Q: What does PET-OMAD-S (machine-learned potential) give for tantalum substituting for calcium (next to 3 Ga, 7 In and 3 Pt) in Ca2GaIn3Pt2 (space group Cm, No. 8) (1 in 8)?
A: The substitution energy is 2.8 eV.

Q: What does HSE give for Rb2K2LiAgAs2 (space group P-1) (remark: doubtful: it includes the strain energy of another functional's geometry)?
A: The energy of formation is -0.5 eV per atom.